Simulation summary

ordered Sn$_{0.25}$Ge$_{0.125}$Si$_{0.625}$ [Cmm2]
functional: PET-OMat-S (machine-learned potential)
remark: without LO-TO splitting
top optical phonon: 441 cm-1